First-principles data

formula & symmetry & theory & 1/α at 30.4 nm (TDDFT) [nm] & 1/α at 58.4 nm (TDDFT) [nm] & reflectivity at 30.4 nm (TDDFT) [%] & reflectivity at 58.4 nm (TDDFT) [%] \\
\hline
monoclinic Li2RuO3 (lithium ruthenate) & C2/m, monoclinic & r2SCAN & 16.0 & 5.8 & 1.31 & 17.9 \\
orthorhombic Ba2MnS3 & Pnma, orthorhombic & r2SCAN & 79.4 & 7.9 & 0.44 & 12.6 \\
Y2RuO6 & P21/c & r2SCAN & 11.7 & 8.4 & 2.85 & 7.1 \\
L21 Co2FeSi & - & r2SCAN & 16.6 & 8.1 & 0.93 & 19.5 \\
cubic Cs2MnFe(CN)6 (cesium manganese ferrocyanide) & Fm-3m, cubic & r2SCAN & 32.5 & 13.7 & 0.40 & 5.7 \\
monoclinic Ca11Al14O32 & C2, monoclinic & r2SCAN & 20.1 & 12.8 & 1.37 & 3.97 \\
cubic Al3BP4 & P-43m, cubic & r2SCAN & 280.6 & 40.9 & 0.20 & 7.8 \\
tetragonal FeNi4 & I4/m, tetragonal & r2SCAN & 15.5 & 8.0 & 1.24 & 9.6 \\